At the LAK on r2SCAN geometries level, an O atom (bonded to 3 In and 1 Ga; 3.64 Å from the defect) at interstitial H (charge +1; as a hydroxyl; nearest metals Ga at 2.3 Å, In at 2.8 Å, In at 2.9 Å, In at 3.2 Å and In at 3.3 Å) in low-density non-crystalline InGaZnO4 (mass density 5.53 g/cm³) (remark: such values missed their lab check; a learned potential made the glass) shows an oxygen-17 quadrupolar coupling C_Q of -2.11 MHz.

According to LAK on r2SCAN geometries, an O atom (bonded to 2 In, 1 Ga and 1 Zn; 3.21 Å from the defect) at an O vacancy holding one H (charge +1; as H on metal; the missing O was bonded to 2 In and 2 Zn; nearest metals Zn at 1.8 Å, In at 2.2 Å, Zn at 2.6 Å, In at 3.1 Å and Ga at 3.1 Å) in amorphous In-Ga-Zn-O (In:Ga:Zn = 3:1:1) (remark: such values missed their lab check; a learned potential made the glass) has an oxygen-17 quadrupolar coupling C_Q of 2.72 MHz.

According to LAK on r2SCAN geometries, an O atom (bonded to 2 In and 2 Ga; to 2 In and 1 Ga without the defect; 3.19 Å from the defect) at an O vacancy (charge 0; the missing O was bonded to 2 In and 1 Ga; nearest metals Ga at 1.6 Å, In at 2.0 Å, In at 2.6 Å, In at 2.9 Å and In at 3.7 Å) in amorphous In-Ga oxide (In:Ga = 3:1) (remark: such values missed their lab check; a learned potential made the glass) has an oxygen-17 quadrupolar coupling C_Q of 2.68 MHz.

At the LAK on r2SCAN geometries level, an O atom (bonded to 1 In, 1 Ga and 1 Zn; 3.79 Å from the defect) at interstitial H (charge -1; as H on metal; nearest metals Ga at 1.8 Å, In at 2.0 Å, Zn at 2.5 Å, In at 3.1 Å and Ga at 3.2 Å) in amorphous In-Ga-Zn-O (In:Ga:Zn = 2:1:1) (remark: such values missed their lab check; a learned potential made the glass; usually not the lowest form at this charge) shows an oxygen-17 quadrupolar coupling C_Q of 4.51 MHz.

According to LAK on r2SCAN geometries, an O atom (bonded to 2 Ga and 1 Zn; 3.22 Å from the defect) at an O vacancy holding one H (charge +1; as H on metal; the missing O was bonded to 1 In, 1 Ga and 1 Zn; nearest metals Ga at 1.6 Å, Zn at 2.0 Å, In at 2.4 Å, Zn at 3.5 Å and Zn at 3.7 Å) in amorphous In-Ga-Zn-O (In:Ga:Zn = 2:1:2) (remark: such values missed their lab check; a learned potential made the glass) has an oxygen-17 quadrupolar coupling C_Q of -3.96 MHz.

At the r2SCAN meta-GGA level, an O atom (bonded to 3 In and 1 Ga; 3.44 Å from the defect) at interstitial H (charge -1; as H on metal; nearest metals Ga at 1.8 Å, In at 1.9 Å, In at 2.7 Å, Ga at 2.9 Å and Ga at 3.4 Å) in non-crystalline In-Ga oxide of metal composition In:Ga = 1:2 (remark: such values missed their lab check; a learned potential made the glass; usually not the lowest form at this charge) shows an oxygen-17 quadrupolar coupling C_Q of 1.55 MHz and an electric-field-gradient (EFG) asymmetry η of 0.54.

At the HSE06 on r2SCAN geometries level, an O atom (bonded to 1 Ga and 3 Zn; 3.93 Å from the defect) at interstitial H (charge -1; as a hydroxyl; nearest metals Ga at 2.4 Å, Ga at 2.5 Å, Zn at 2.5 Å, Ga at 2.7 Å and Ga at 2.9 Å) in amorphous Ga-Zn oxide (Ga:Zn = 1:1) (remark: such values missed their lab check; a learned potential made the glass; metals trap two of the electrons, and in HSE06 such forms are almost never as stable as charge +1; includes a lasting rearrangement of the glass; the sign means little, as η is near 1) shows an oxygen-17 quadrupolar coupling C_Q of 3.48 MHz.

At the HSE06 on r2SCAN geometries level, an O atom (bonded to 3 In and 1 Zn; 3.65 Å from the defect) at an O vacancy (charge 0; the missing O was bonded to 1 In, 1 Ga and 2 Zn; nearest metals Ga at 1.6 Å, In at 1.7 Å, Zn at 2.4 Å, Zn at 2.5 Å and Zn at 3.5 Å) in amorphous In-Ga-Zn oxide (In:Ga:Zn = 4:1:1) (remark: such values missed their lab check; a learned potential made the glass) shows an oxygen-17 quadrupolar coupling C_Q of 2.73 MHz.

According to r2SCAN with semicore states, an O atom (bonded to 2 In, 1 Ga and 1 Zn at 1.90 to 2.35 Å) in amorphous In-Ga-Zn-O (In:Ga:Zn = 5:1:3) (quenched, defect-free, sample ID 4) (remark: such values missed their lab check; a learned potential made the glass) has an oxygen-17 quadrupolar coupling C_Q of 2.63 MHz.

According to LAK on r2SCAN geometries, an O atom (bonded to 4 In at 2.08 to 2.54 Å) in In2O3 with an amorphous structure (quenched, defect-free, sample ID 2) (remark: such values missed their lab check; a learned potential made the glass) has an oxygen-17 quadrupolar coupling C_Q of -2.50 MHz.

At the r2SCAN meta-GGA level, an O atom (bonded to 3 In and 1 Zn; to 2 In and 2 Zn without the defect; 2.75 Å from the defect) at interstitial H (charge -1; as H on metal; nearest metals In at 1.8 Å, In at 2.0 Å, In at 2.9 Å, Zn at 3.0 Å and Zn at 3.0 Å) in amorphous In-Ga-Zn oxide (In:Ga:Zn = 1:1:2) (remark: such values missed their lab check; a learned potential made the glass; usually not the lowest form at this charge; includes a lasting rearrangement of the glass) shows an oxygen-17 quadrupolar coupling C_Q of -2.93 MHz and an electric-field-gradient (EFG) asymmetry η of 0.80.

At the LAK on r2SCAN geometries level, an O atom (bonded to 3 In and 1 Zn at 1.95 to 2.56 Å) in amorphous In-Zn oxide (In:Zn = 5:1) (defect-free, quenched sample 1) (remark: such values missed their lab check; a learned potential made the glass) shows an oxygen-17 quadrupolar coupling C_Q of 2.31 MHz.